With TPSS, we obtain for AlGaSb2 (P-4m2) a computed smallest direct gap of 0.567 eV.